First-principles data

Q: What does Boltzmann equation in PET-MAD, on a structure that the potential relaxed and DFT didn't give for cubic TaGaBa₂O₆ in Fm3̄m (temperature: 300)?
A: The mean lattice thermal conductivity κL at 300 K (BTE, machine learning potential) is 9.59 W m-1 K-1, the largest principal value of the lattice thermal conductivity tensor at 300 K (machine learning interatomic potential, phonon BTE) is 9.59 W m-1 K-1, the Boltzmann-transport lattice thermal conductivity κl along the poorest-conducting direction at 300 K from a machine-learned force field is 9.59 W m-1 K-1, the lattice thermal conductivity anisotropy ratio κ_max/κ_min at 300 K (BTE, machine-learned potential) is 1.00, the mean lattice contribution to the thermal conductivity at 300 K with all elements monoisotopic (Boltzmann equation, machine-learnt potential) is 9.65 W m-1 K-1 and the mean frequency-normalised phonon linewidth at 300 K from MLIP-based Boltzmann transport is 1.82 %.

Q: What does r2SCAN, with independent particles give for cubic CoMn₇ in Im3̄m?
A: The film extinction coefficient at 193 nm is 1.74 and the n_film(193 nm) is 1.05.

Task: estimate the DFT-r2SCAN result for tetragonal Sc₅SiSe₄ in I4/m.
Answer: formation energy per atom -1.7 eV atom⁻¹

Task: estimate the r2SCAN with independent particles and HSE06's gap, where absorption reaches 1 per μm result for monoclinic WSc₂O₆ in P2/c (gap: HSE06, wavelength: 589, thickness: 500) (remark: by direct transitions alone, 0.07 eV above the indirect gap).
Answer: optical absorption edge taken at α = 1 μm⁻¹ 4.79 eV

Task: estimate the DFT-HSE06 result for trigonal Cu₂YKB₂S₆ in P3̄.
Answer: magnetization M 0.0 μB per atom

Task: estimate the r2SCAN+U result for trigonal NiNaIO₆ in P312.
Answer: ρ 4.62 g/cm³

Task: estimate the DFT-r2SCAN result for KTP-type KGaPO₄F.
Answer: B0 91 GPa

Task: estimate the HSE06+D3 result for orthorhombic CdHgBaSb₂ in Pnma.
Answer: cell volume per atom 30 Å3/atom

Q: What does r2SCANh give for triclinic Mo₃ZnTe₂Se₂ in P1̄?
A: The cell volume per atom is 22 Å3/atom.

Task: estimate the DFT-HSE06 result for triclinic TaAsO₅ in P1̄ (temperature: 300).
Answer: lattice thermal conductivity along the c axis at 300 K (BTE, HSE06) 16.48 W m-1 K-1

Task: estimate the r2SCAN+rVV10 result for YB in R-3m.
Answer: calculated band gap Eg 0.0 eV

Task: estimate the DFT-r2SCAN result for rhombohedral Al₂CaO₄ in R3m.
Answer: ρ 1.97 g/cm³, formation energy with respect to competing phases 164 meV atom⁻¹ and cohesive energy of the solid 6.11 eV atom⁻¹
Experiment gives Al2CaO4 (monoclinic, P21/c) a density of 2.98 g/cm³ (298 K).

Q: What does Meep, on r2SCAN give for tetragonal Sn₂Pt₂HfLu in I4̄2d?
A: The photomask dense-line image contrast is 94.1 % and the mask ΔBF between two pitches is 6.2 nm.

Q: What does r2SCAN+rVV10 give for triclinic Pt₂PbO₄ in P1̄ (wavelength: 633, thickness: 10)?
A: The yellowness (b*) is 0.0, the metric chroma (C*) is 7, the solar absorption efficiency of a flat surface is 64 %, the visible light transmittance of a film 10 nm thick is 69 %, the bandwidth of hyperbolic dispersion is 0.72 eV and the polarization-dependent reflectance difference (633 nm) is 16 points.

Q: What does DFT-r2SCAN give for tetragonal ZnCuLi₄Si₂ in I4̄2d?
A: The modulus of rigidity is 56 GPa and the Young's modulus of elasticity is 131 GPa.

Task: estimate the a switching path (energies and Berry phases in r2SCAN) result for HfTiO4 in P21.
Answer: intrinsic coercive field 13.2 MV/cm

Task: estimate the DFT-HSE06 result for monoclinic Pd₂LiNa₃C₈ in Pm (remark: without LO-TO splitting).
Answer: highest Γ-point phonon frequency 2057 cm-1

Task: estimate the DFT-r2SCAN result for Ca4MnGe in P4/nmm.
Answer: cell volume per atom 32 Å3/atom

Task: estimate the Boltzmann equation in the hybrid HSE06 result for tetragonal MnMgTeO₆ in P4₂nm (temperature: 300).
Answer: average phonon linewidth-to-frequency ratio at 300 K from the Boltzmann transport equation with HSE06 0.74 % and relative weight of the Wigner coherence term in κ_lat at 300 K (BTE with the HSE06 hybrid functional) 1.29 %

Task: estimate the DFT-PBEsol result for rhombohedral Th₄Nd₃N₇ in R3.
Answer: modulus of rigidity 93 GPa and Young's modulus of elasticity 236 GPa

Task: estimate the DFT-r2SCAN result for the (310) face of monoclinic ReTi₂Zr₆ in C2/m.
Answer: surface energy γ 1.9 J/m²

Q: What does DFT-HSE06 give for tetragonal Be₂CuBS₄ in I4̄2m?
A: The calculated band gap Eg is 3.4 eV.

Task: estimate the RPBE result for tetragonal Mn₄ZnN₅ in I4/m (compare: mixture).
Answer: volume calculated with the RPBE functional 9.54 Å3/atom, formation energy computed using the RPBE functional 0.006 eV atom⁻¹ and maximum local magnetic moment (RPBE) 3.05 μ_B

Task: estimate the DFT-r2SCAN result for the (011̄1) face of trigonal PtRb₂F₆ in P3̄m1.
Answer: surface energy γ 0.2 J/m²

Task: estimate the r2SCAN+rVV10 result for monoclinic Sn₄Li₆S₅ in C2/m.
Answer: ρ 3.21 g/cm³, formation energy with respect to competing phases 69 meV atom⁻¹ and cohesive energy of the solid 3.58 eV atom⁻¹

Task: estimate the DFT-HSE06 result for orthorhombic AlGe₂Si₂As in Imm2.
Answer: calculated band gap Eg 1.2 eV

Task: estimate the r2SCAN+rVV10 result for the (043) surface of WTe5 in Cmcm.
Answer: surface energy γ 0.2 J/m²

Task: estimate the DFT-r2SCAN result for hexagonal VAuS₂ in P6₃/mmc.
Answer: magnetization M 0.0 μB per atom

Q: What does DFT-PBEsol give for the (0001) surface of MgSi11C11 in P3m1 (remark: may be polar)?
A: The surface energy γ is 1.8 J/m².

Task: estimate the DFT-r2SCAN result for orthorhombic PdLi₂H₄ in Cmce.
Answer: magnetization M 0.0 μB per atom

Q: What does DFT-r2SCAN give for cubic Y₃LaO₆ in Ia3̄?
A: The cell volume per atom is 16 Å3/atom.

Task: estimate the r2SCAN+U result for perovskite-type Ta₂CuO₆ in Pmmm.
Answer: maximum atomic magnetic moment μ_max 0.71 μ_B, net magnetization 0.05 T and energy gain of the FM state over the most stable alternative spin configuration -2 meV per magnetic atom